First-principles data

the indium aluminum antimonide InAlSb₂ [P-4m2] (+1% biaxial strain in the (001) plane) was studied in PET-OMat-S (machine-learned potential), where its mean atomic volume equals 33.5 Å^3/atom.
Ba4CuCrO6 [Cmcm] was studied in PBE+U, where its lattice parameter a equals 12.89 Å, its unit-cell parameter b equals 5.836 Å and its cell length c equals 11.79 Å.